Calculated properties

r2SCAN+U run on Fr₂RbCrF₆ (Fm-3m) finished: magnetic moment = 0.30 Bohr magnetons per atom
r2SCAN meta-GGA run on Ca₂LaNi (Amm2) finished: interband part of Im ε(ω) at a photon energy of 3 eV = 6.6, interband part of Im ε(ω) at a photon energy of 5 eV = 4.0
r2SCAN + spin-orbit coupling run on CuTiPS₅ (P-1) finished: valence-band spin-splitting energy = 0.00 meV, valence-band spin-splitting strength αv = 0.00 eV Å, conduction band spin-splitting energy = 0.00 meV, spin-splitting coefficient αCB = 0.00 eV Å
r2SCAN meta-GGA run on Pt₁₂Si₅ (I4/m) finished: 5d orbital population per Pt atom (occupied states) = 9.0, occupied Pt 5d band centre relative to EF = -3.85 eV, 3p orbital population per Si atom (occupied states) = 2.8, occupied Si 3p band centre relative to EF = -5.53 eV
r2SCAN meta-GGA run on BaMg₁₂Au₆ (R-3m) finished: interband part of Im ε(ω) at a photon energy of 0.5 eV = 108, interband part of Im ε(ω) at a photon energy of 0.75 eV = 52, interband part of Im ε(ω) at a photon energy of 1 eV = 46, interband part of Im ε(ω) at a photon energy of 1.25 eV = 38, interband part of Im ε(ω) at a photon energy of 1.5 eV = 22, interband part of Im ε(ω) at a photon energy of 2 eV = 17
r2SCAN+U+rVV10 run on Rb₂NaMnBr₆ (Fm-3m) finished: magnetic moment = 0.40 Bohr magnetons per atom
r2SCAN meta-GGA run on YAuAl₄Si₂ (R-3m) finished: DOS at EF with SOC = 0.20 per eV per atom
r2SCAN meta-GGA run on UTaB₄ (P6/mmm) finished: interband part of Im ε(ω) at a photon energy of 3 eV = 16, interband part of Im ε(ω) at a photon energy of 5 eV = 10
r2SCAN shifted to the HSE06 gap run on Zn₃MnCr₈Se₁₆ (R3m) finished: refractive index for 589 nm light polarised normal to the c axis = 3.79, refractive index nc at 589 nm = 3.80
r2SCAN+rVV10 run on K₄AuBr₃ (Cmmm) finished: ΔE_hull = 37 meV atom⁻¹, cohesive energy = 3.01 eV per atom, density = 3.50 g/cm^3, formation energy per atom including spin-orbit coupling = -1.495 eV per atom
r2SCAN+rVV10 run on Cs₂RbLaCl₆ (C2/m) finished: 5p orbital population per Cs atom (occupied states) = 6.0, barycentre of the filled part of the Cs 5p band referenced to the valence band edge Ev = -5.80 eV, 4p orbital population per Rb atom (occupied states) = 6.0, barycentre of the filled part of the Rb 4p band referenced to the valence band edge Ev = -8.01 eV, 5d orbital population per La atom (occupied states) = 1.6, 4f orbital population per La atom (occupied states) = 0.2
r2SCAN+rVV10 run on BaAg₂GeSe₂S₂ (C2) finished: valence-band separation Ev1 − Ev2 = 1.42 eV
r2SCAN meta-GGA run on V3GaN (Pm-3m) finished: minimum vanadium–nitrogen bond distance d_min = 1.98 Å, minimum vanadium–gallium bond distance d_min = 2.80 Å
r2SCAN+rVV10 run on ReSbOF₉ (P2₁/c) finished: theoretical energy gap = 1.66 eV
r2SCAN meta-GGA run on Sr₂TiSnO₆ (Fm-3m) finished: Bader partial charge averaged over Sr sites = 1.64 e, Bader partial charge averaged over Ti sites = 2.36 e, Bader partial charge averaged over Sn sites = 2.59 e, Bader partial charge averaged over O sites = -1.37 e
r2SCAN meta-GGA run on YAm₆O₁₂ (R-3) finished: Fermi-level DOS projected onto Y 4d orbitals (per eV per Y atom) = 0.025, Fermi-level DOS projected onto Am 6d orbitals (per eV per Am atom) = 0.044, Fermi-level DOS projected onto Am 5f orbitals (per eV per Am atom) = 1.36, Fermi-level DOS projected onto O 2p orbitals (per eV per O atom) = 0.16